Calculated properties

(001) monoclinic Ni₃Pd₂ surface (space group C2/m, no. 12), 10.9 Å film
functional: PBE
near-Fermi-level density of states (DOS, window half-width ≈ 0.2 eV): 1.584 states/eV per atom
spin polarization P close to the Fermi level: -78.75 %
maximum local spin moment: 0.870 μ_B